At the DFT (r2SCAN) level, Al<sub>2</sub>Co<sub>2</sub>FeTi (P-3m1) shows a volume of 11.7 Å³/atom.